DFT results

HISS run on P on Si's site with added H near the interface of SiO2 on Si0.75Ge0.25(001) strained to Si, Si0.75Ge0.25 side of interface 1, d = 3.5 Å (remark: one site in one model; shallow levels aren't counted; the passivant doesn't stay bonded at the defect) finished: energetically favoured charge state with E_F at the top of the Si0.75Ge0.25 valence band = 2 e, stable charge state for the Fermi level at the Si0.75Ge0.25 conduction band minimum = 0.00 e
HSE06 run on Pt on Si's site near the interface of pseudomorphic Si0.75Ge0.25 on Si(001), 2.1 Å into the Si0.75Ge0.25 from interface 1, site bonded to 4 Si (remark: one site in one model; shallow levels aren't counted) finished: energetically favoured charge state with E_F at the top of the Si0.75Ge0.25 valence band = 0.00 e, stable charge state for the Fermi level at the Si0.75Ge0.25 conduction band minimum = -1 e